Computed values

- Li2CrF5 (C2/m): r2SCAN+U total magnetic moment per atom 0.00 Bohr magnetons per atom
- Ca3Co4Ge4 (I-43m): DFT-r2SCAN total magnetic moment per atom 0.00 Bohr magnetons per atom
- Bi2ThO4Te (P4/mmm): DFT-r2SCAN total magnetic moment per atom 0.00 Bohr magnetons per atom
- Ba2YAsO6 (Fm-3m): DFT-r2SCAN total magnetic moment per atom 0.00 Bohr magnetons per atom